Simulation summary

| Formula | Symmetry | System | Method | Remark | Magnetic moment [μB/atom] | measured |
|---|---|---|---|---|---|---|
| intermetallic Fe₂Co₃Ni₂ | - | thin film exposing the (100) face, ≈8-Å-thick layer with the outermost Fe substituted by Cu, indices in the ordered crystal's lattice basis | DFT (PBEsol) | - | 1.28 | - |
| Ta₂NiS₄ (tantalum nickel sulfide) | P3̄m1 | ultrathin sheet, number of layers: 1 | v2-sregTM | - | 0.16 | - |
| Mg₂NiO₃ (magnesium nickel oxide) | P3̄m1 | (112̄0) slab, 8.9-Å-thick slab | HSE06 hybrid DFT | - | 0.33 | - |
| CaCu5-type YCo₅ | - | - | DFT-LDA | - | 1.11 | saturation moment per atom = 1.32 μB (0 K) |
| SrAgVTe₃ (strontium silver vanadium telluride) | P2₁/m | (010) slab, 8.4-Å-thick slab | HSE06 hybrid DFT | - | 0.33 | - |
| intermetallic MgFeIr₂ | Fm3̄m | - | DFT-LDA | - | 1.01 | - |
| Ca5Ir3S4O8 | Amm2 | - | DFT (PBEsol) | - | 0.04 | - |
| GdPd2Ga3 | P6/mmm | - | r2SCAN meta-GGA | - | 1.20 | - |
| intermetallic Fe₂Ga₃(0001) surface | P3̄m1 | 14.6-Å-thick slab | DFT (PBEsol) | - | 0.73 | - |
| NpRu2Si2 | I4/mmm | (100) surface, 6.2 Å film | DFT (PBEsol) | - | 0.76 | - |
| Cu₂MoBr₆ (copper molybdenum bromide) | R3̄ | ultrathin sheet, 2 monolayers | r2SCAN+rVV10 | - | 0.22 | - |
| Mn₄AuC₂As(112̄0) surface | P6̄m2 | 5.9-Å-thick slab | HSE06 hybrid DFT | - | 1.73 | - |
| CoAu2Zn5 | - | (100) film, about 8 Å thick (on the ordered crystal's own axes), with Ag for the outermost Au | SOGGA | - | 0.04 | - |
| KMnF₃ (potassium manganese fluoride) | - | thin film exposing the (100) face, about 9 Å thick, with hydrogen in place of the outermost fluorine | DFT (PBEsol) | - | 1.00 | - |
| intermetallic CoNi₂Cu(112̄0) surface | R3̄m | 7.4-Å-thick slab | r2SCAN meta-GGA | - | 0.83 | - |
| intermetallic Ti₃In₂ | R3̄m | - | TM | - | 0.27 | - |
| intermetallic Ni₄Au₃ | I4/mmm | - | r2SCAN meta-GGA | - | 0.39 | - |
| ZnOsF₆ (zinc osmium fluoride) | P3 | - | SOGGA | - | 0.25 | - |
| Fe₂Ge (iron germanide) | I4/mmm | (001) slab, 11.6-Å-thick slab | r2SCAN+rVV10 | - | 1.76 | - |
| Sm₂Mo₂C₃ (samarium molybdenum carbide) | C2/m | (110) slab, 9.8-Å-thick slab | DFT (PBEsol) | - | 1.66 | - |
| intermetallic Zr₂VFe₃ | P6₃/mmc | - | r2SCAN meta-GGA | doubtful | 0.63 | - |
| CeCuOS | P4/nmm | - | DFT (PBEsol) | - | 0.24 | - |
| Co5Ge3 | P63/mcm | (10-11) surface, 9.3 Å film | DFT (PBEsol) | - | 0.52 | - |
| Mn3Ir2Se8 | C2/m | - | HISS | not the ground state | 0.85 | - |